DFT results

crystal, symmetry, case, functional, remark, result
strontium metasilicate (SrSiO3), Pm-3m, "oxygen interstitial (O_{i}), growth conditions most conducive to defect formation", r²SCAN with HSE06 band edges, -, formation energy with Fermi level at valence band top (charge +2) 4.77 eV; formation energy with Fermi level at valence band top (charge 0) 4.20 eV; formation energy with Fermi level at valence band top (charge -1) 9.12 eV; formation energy with Fermi level at valence band top (charge -2) 13.04 eV
DyBi2O4I, P4/mmm, "iodine antisite on the oxygen site (IO), growth conditions most conducive to defect formation", r²SCAN with HSE06 band edges, -, formation energy with Fermi level at valence band top (charge +1) 3.54 eV; formation energy with Fermi level at valence band top (charge 0) 5.71 eV
chalcopyrite InGaP2, -, "tin-for-indium substitution (SnIn), growth conditions most conducive to defect formation", r²SCAN with HSE06 band edges, further charges may be stable, formation energy with Fermi level at valence band top (charge +1) -0.78 eV; formation energy with Fermi level at valence band top (charge -1) 3.17 eV
SrGeTeO6, P312, "hydrogen interstitial (H_{i}), growth conditions most conducive to defect formation", r²SCAN with HSE06 band edges, -, formation energy with Fermi level at valence band top (charge +1) -2.35 eV; formation energy with Fermi level at valence band top (charge 0) 1.87 eV; formation energy with Fermi level at valence band top (charge -1) 5.87 eV
Al3BC3, P63cm, "B on Al's site, site 4b at 1/3 2/3 0.03, in the growth that favours it most", r²SCAN with HSE06 band edges, -, formation energy with Fermi level at valence band top (charge +2) 2.48 eV; formation energy with Fermi level at valence band top (charge +1) 1.95 eV; formation energy with Fermi level at valence band top (charge 0) 1.67 eV
CrVO4-type InPO4, Cmcm, "interstitial H, in the growth that favours it most", r²SCAN with HSE06 band edges, further charges may be stable, formation energy with Fermi level at valence band top (charge +1) -2.09 eV; formation energy with Fermi level at valence band top (charge 0) 1.94 eV; formation energy with Fermi level at valence band top (charge -1) 6.91 eV
Mg3Si6P8, P4332, "O on P's site, site 24e at 0.11 0.14 0.38, in the growth that favours it most", r²SCAN with HSE06 band edges, -, formation energy with Fermi level at valence band top (charge +1) 0.23 eV; formation energy with Fermi level at valence band top (charge 0) 2.50 eV; formation energy with Fermi level at valence band top (charge -1) 3.94 eV
Bi4(P2Se6)3, P-1, "bromine-for-selenium substitution (BrSe), Wyckoff position 2i (0.17, 0.78, 0.3), at the chemical potential limit that most favours the defect", r²SCAN+rVV10 with HSE06 band edges, -, formation energy with Fermi level at valence band top (charge +1) -0.22 eV; formation energy with Fermi level at valence band top (charge -1) 2.66 eV